When monoclinic zinc aluminum tin nitride (ZnAl₆SnN₈) (Pm) is calculated with SevenNet-l3i5 (machine-learned potential), the lowest optical phonon at the zone centre (negative if imaginary) is 146.0 cm⁻¹.
When Zn3Ga2O6 (R3m) (+4.5% shear strain between [11-20] and [1-100]) is calculated with PBE, the theoretical band gap is 0.83 eV.
When orthorhombic beryllium zinc fluoride (Be₂ZnF₆) (C222) is calculated with TPSS, the hole mass (harmonic mean over directions) is 3.673 m_e.
We ran PBE on monoclinic SiGe₅N₈ (Pm) (+2% isotropic strain within the (001) plane) and found that its mean in-plane stress, positive in tension is 6.601 GPa.